Computed values

1. HfSTe, two-dimensional crystal, bilayer, parallel stacking, S over Hf: PBE (remark: doubtful) ionization potential (IP) 4.7 eV
2. ordered Hf0.5Zr0.25Ti0.25O2 [P-4m2, No. 115], 2:2 superlattice: PBE computed VBM–CBM gap 2.3 eV
3. ordered Al0.5Ga0.5N [P-4m2, No. 115], 2:2 superlattice: r²SCAN crystal density 4.753 g/cm3, nearest-neighbor distance averaged over all atoms 1.912 Å, a 3.138 Å, unit-cell parameter c 8.850 Å, mean interatomic distance between aluminum and its 4 nearest neighbouring atoms 1.897 Å, mean interatomic distance between gallium and its 4 nearest neighbouring atoms 1.943 Å
4. MoS2 (moly disulfide), two-dimensional crystal, bilayer, one layer rotated by 180°, S directly above Mo: LDA conduction band minimum below the vacuum level 4.5 eV
5. MoTe2 (molybdenum(IV) telluride), two-dimensional crystal, parallel bilayer, Te-on-Te stacking: GLLB-SC computed minimum direct energy gap 1.520 eV
6. ScGaS3, two-dimensional crystal, 2L, θ = 180°, S aligned over a deeper S atom: PBE+D3(BJ) adhesion energy between the two layers 0.350 J m-2
7. SrLaGe4 [P6/mmm, No. 191], 2:2 superlattice: LDA D(E) averaged from about 0.4 eV below to about 0.4 eV above E_F 0.497 states/eV per atom
8. ordered TaTiSi1.5Ge0.5 [Pmmm, No. 47], 1:1 superlattice: MS2 D(E) averaged from about 0.4 eV below to about 0.4 eV above E_F 0.479 states/eV per atom
9. Ni2AgSn [Fm-3m, No. 225]: PBEsol computed VBM–CBM gap 0.0 eV
10. GaSe (gallium monoselenide), two-dimensional crystal, bilayer, one layer rotated by 180°, Se directly above Ga: revPBE+D3(BJ) conduction band minimum below the vacuum level 3.8 eV
11. LuSc [P-6m2, No. 187]: PBE+U V/N 27 Å^3/atom
12. ordered MoTe0.5S0.5Se [R3m, No. 160], 2:2 superlattice: PBE+D3(BJ) E_f -0.6 eV per atom
13. HfZrTiSnO8 [P2], 1 + 1 superlattice: PBEsol E_f -3.0 eV per atom
14. Si2CGe [Pmn21]: PBEsol D(E) averaged from about 0.4 eV below to about 0.4 eV above E_F 0.052 states/eV per atom
15. ordered MnAlSi0.5Ge0.5 [P4mm, No. 99], 1:1 superlattice: BLYP (remark: doubtful: it includes the strain energy of another functional's geometry) E_f -0.1 eV per atom
16. MoGeSi [Cmmm]: PET-OMat-S (machine-learned potential) V/N 14 Å^3/atom